Computed values

## gaseous IrO2H⁻, anion of: hydridodioxoiridium
ωB97M-V//ωB97X-D3(BJ) results
ground-state spin multiplicity: 2

## gaseous Mo(NtBu)H2⁻, anion of: (tert-butylimido)dihydridomolybdenum
ωB97M-V//ωB97X-D3(BJ) results
ground-state spin multiplicity: 4

## gaseous Mn(MeCp)(CO)3⁻, anion of: tricarbonyl(methylcyclopentadienyl)manganese
ωB97M-V//ωB97X-D3(BJ) results
remark: a structure keeps a stray imaginary mode; the ion is at best metastable
ground-state spin multiplicity: 2

## gaseous VI2⁻, anion of: vanadium diiodide
ωB97M-V//ωB97X-D3(BJ) results
ground-state spin multiplicity: 5

## gaseous MoOBr2⁻, anion of: dibromooxomolybdenum
ωB97M-V//ωB97X-D3(BJ) results
ground-state spin multiplicity: 2

## gaseous ScI
ωB97M-V//PBE0-D3(BJ) results
remark: spin-contaminated; a ground state's spin is unsure
ground-state spin multiplicity: 1

## gaseous MoF2Cl3⁻, anion of: trichlorodifluoromolybdenum
ωB97M-V//ωB97X-D3(BJ) results
ground-state spin multiplicity: 3

## gaseous Nb(SH)4⁻, anion of: tetrakis(sulfanyl)niobium
ωB97M-V//ωB97X-D3(BJ) results
remark: a ground state's spin is unsure
ground-state spin multiplicity: 3